Simulation summary

Sr3CaSi8 (strontium calcium silicide) in C222 was studied in PBEsol, where its energy of mixing from SrSi2 and CaSi2 in the I41/amd structure equals 3.851 meV/atom.